Computed values

Crystal & Space group & Functional & Result \\
\hline
Zr$_2$V$_3$Rh intermetallic & R$\bar{3}$m & r²SCAN & quadrupole coupling size (V) 1.39 MHz; highest NQR line (V) 0.287 MHz; field gradient Vzz (Rh) 0.65 ×10²¹ V/m²; field gradient's asymmetry (Rh) 0.00 \\
barium indium germanide (Ba$_2$InGe$_2$) & P4/mbm & r²SCAN & quadrupole coupling size (In) 157 MHz; highest NQR line (In) 26.2 MHz; field gradient Vzz (Ge) -15.5 ×10²¹ V/m²; field gradient's asymmetry (Ge) 0.51; quadrupole coupling size (Ge) 73.6 MHz; highest NQR line (Ge) 12.0 MHz \\
SmPd2Ge & Pnma & r²SCAN & quadrupole coupling size (Ge) 24.0 MHz; highest NQR line (Ge) 3.74 MHz \\
Ca$_2$ZnAl$_7$ intermetallic & P$\bar{4}$m2 & r²SCAN & quadrupole coupling size (Zn) 8.08 MHz; highest NQR line (Zn) 2.42 MHz \\
Nb$_8$PdSi$_2$Sb$_4$ & I$\bar{4}$2m & r²SCAN & quadrupole coupling size (Sb) 79.7 MHz; highest NQR line (Sb) 23.8 MHz \\
CsTcH$_2$Br$_8$ & P$\bar{1}$ & r2SCAN+rVV10 & quadrupole coupling size (Tc) 18.7 MHz; highest NQR line (Tc) 3.01 MHz; field gradient Vzz (H) 1.26 ×10²¹ V/m²; field gradient's asymmetry (H) 0.00; quadrupole coupling size (H) 0.087 MHz; highest NQR line (H) 0.065 MHz \\
Mg$_2$HfPd$_9$ intermetallic & P4/mmm & r²SCAN & quadrupole coupling size (Hf) 133 MHz; highest NQR line (Hf) 28.4 MHz \\
BaSrCd$_{2}$O$_{2}$S$_{2}$ & P3m1, No. 156 & r²SCAN & quadrupole coupling size (Sr) 79.9 MHz; highest NQR line (Sr) 13.3 MHz \\
SrSc$_2$MgAu$_4$ intermetallic & R$\bar{3}$m & r²SCAN & quadrupole coupling size (Sc) 19.4 MHz; highest NQR line (Sc) 4.15 MHz; field gradient Vzz (Mg) 0.23 ×10²¹ V/m²; field gradient's asymmetry (Mg) 0.00; quadrupole coupling size (Mg) 1.10 MHz; highest NQR line (Mg) 0.329 MHz \\
BaCaAg2P2 & P-3m1 & r²SCAN & quadrupole coupling size (Ca) 0.249 MHz; highest NQR line (Ca) 0.053 MHz; field gradient Vzz (Ag) 20.8 ×10²¹ V/m²; field gradient's asymmetry (Ag) 0.00; field gradient Vzz (P) -3.79 ×10²¹ V/m²; field gradient's asymmetry (P) 0.00 \\
barium copper fluoride (Ba$_2$Cu$_2$F$_7$) & P$\bar{1}$ & r2SCAN+U & quadrupole coupling size (Cu) 13.2 MHz; highest NQR line (Cu) 6.87 MHz \\
MnIn(BF$_4$)F$_2$ & C2 & r2SCAN+U & quadrupole coupling size (In) 250 MHz; highest NQR line (In) 41.2 MHz; field gradient Vzz (B) 0.105 ×10²¹ V/m²; field gradient's asymmetry (B) 0.11; quadrupole coupling size (B) 0.103 MHz; highest NQR line (B) 0.051 MHz \\
Sc$_2$ZrZn$_8$ intermetallic & Immm & r²SCAN & quadrupole coupling size (Zr) 32.2 MHz; highest NQR line (Zr) 9.08 MHz \\
lanthanum technetium aluminum boride (LaTc$_2$Al$_2$B) & P4/mmm & r²SCAN & quadrupole coupling size (Tc) 55.5 MHz; highest NQR line (Tc) 9.14 MHz; field gradient Vzz (Al) -0.03 ×10²¹ V/m²; field gradient Vzz (B) 1.65 ×10²¹ V/m²; field gradient's asymmetry (B) 0.00; quadrupole coupling size (B) 1.62 MHz \\
LaCo$_3$Ni$_2$ intermetallic & P6/mmm & r²SCAN & quadrupole coupling size (Co) 24.0 MHz; highest NQR line (Co) 4.98 MHz; field gradient Vzz (Ni) -2.00 ×10²¹ V/m²; field gradient's asymmetry (Ni) 0.00; quadrupole coupling size (Ni) 7.83 MHz; highest NQR line (Ni) 3.92 MHz \\
Zr$_3$SbSe$_8$ & R$\bar{3}$m & r2SCAN+rVV10 & quadrupole coupling size (Sb) 63.1 MHz; highest NQR line (Sb) 18.9 MHz \\
sodium lithium rhodium hydride (NaLi$_2$RhH$_6$) & P$\bar{3}$m1 & r²SCAN & quadrupole coupling size (Li) 0.180 MHz; highest NQR line (Li) 0.090 MHz; field gradient Vzz (Rh) 4.67 ×10²¹ V/m²; field gradient's asymmetry (Rh) 0.00; field gradient Vzz (H) 1.03 ×10²¹ V/m²; field gradient's asymmetry (H) 0.32 \\
AuV$_2$TaN & P4/mmm & r²SCAN & quadrupole coupling size (V) 7.40 MHz; highest NQR line (V) 1.55 MHz; field gradient Vzz (N) -0.66 ×10²¹ V/m²; field gradient's asymmetry (N) 0.42; quadrupole coupling size (N) 0.328 MHz; highest NQR line (N) 0.280 MHz \\
strontium copper nitride (Sr$_6$Cu$_2$N) & P2$_1$/c & r²SCAN & quadrupole coupling size (N) 0.324 MHz; highest NQR line (N) 0.306 MHz \\
C$_{17}$H$_{14}$BrMnN$_2$O$_4$S & P$\bar{1}$ & r2SCAN+rVV10 & quadrupole coupling size (S) 38.8 MHz; highest NQR line (S) 21.3 MHz; field gradient Vzz (Br) 32.3 ×10²¹ V/m²; field gradient's asymmetry (Br) 0.07; quadrupole coupling size (Br) 241 MHz; highest NQR line (Br) 120 MHz \\
titanium palladium germanide (TiPdGe) & Pnma & r²SCAN & quadrupole coupling size (Pd) 6.55 MHz; highest NQR line (Pd) 1.92 MHz; field gradient Vzz (Ge) 3.34 ×10²¹ V/m²; field gradient's asymmetry (Ge) 0.54; quadrupole coupling size (Ge) 15.8 MHz; highest NQR line (Ge) 2.57 MHz \\
Sc$_4$Co$_2$Ni intermetallic & R$\bar{3}$m & r²SCAN & quadrupole coupling size (Ni) 3.90 MHz; highest NQR line (Ni) 1.98 MHz \\
Ba$_2$Sr$_3$Pd$_2$ intermetallic & C2/m & r²SCAN & quadrupole coupling size (Pd) 86.2 MHz; highest NQR line (Pd) 24.0 MHz \\
CaHf(AsO$_4$)$_2$ & I$\bar{4}$m2 & r²SCAN & quadrupole coupling size (Hf) 780 MHz; highest NQR line (Hf) 167 MHz \\
Sc$_2$AuGa intermetallic & P4/mmm & r²SCAN & quadrupole coupling size (Ga) 14.5 MHz; highest NQR line (Ga) 7.26 MHz \\
ZnMn$_2$GeO$_6$ & R3 & r2SCAN+U & quadrupole coupling size (Ge) 8.21 MHz; highest NQR line (Ge) 1.37 MHz \\
Sc2Pt4GaAl & P-3m1 & r²SCAN & quadrupole coupling size (Ga) 36.9 MHz; highest NQR line (Ga) 18.5 MHz; field gradient Vzz (Al) 3.21 ×10²¹ V/m²; field gradient's asymmetry (Al) 0.00; quadrupole coupling size (Al) 11.4 MHz; highest NQR line (Al) 3.42 MHz \\
HfNiRhAu intermetallic & Pmmm & r²SCAN & quadrupole coupling size (Ni) 11.2 MHz; highest NQR line (Ni) 5.83 MHz; field gradient Vzz (Rh) -9.24 ×10²¹ V/m²; field gradient's asymmetry (Rh) 0.33 \\
ScPdAg & Cmcm & r²SCAN & quadrupole coupling size (Pd) 68.1 MHz; highest NQR line (Pd) 20.3 MHz; field gradient Vzz (Ag) -7.78 ×10²¹ V/m²; field gradient's asymmetry (Ag) 0.05 \\
La$_3$PdPt$_2$ intermetallic & R$\bar{3}$c & r²SCAN & quadrupole coupling size (Pd) 275 MHz; highest NQR line (Pd) 82.6 MHz \\
NaMgSbCl6 & P-31c & r2SCAN+rVV10 & quadrupole coupling size (Mg) 0.095 MHz; highest NQR line (Mg) 0.028 MHz; field gradient Vzz (Sb) 1.23 ×10²¹ V/m²; field gradient's asymmetry (Sb) 0.00; quadrupole coupling size (Sb) 16.2 MHz; highest NQR line (Sb) 4.86 MHz \\
Sr2Au3ZnSb4 & P-4m2 & r2SCAN+rVV10 & quadrupole coupling size (Zn) 7.57 MHz; highest NQR line (Zn) 2.27 MHz \\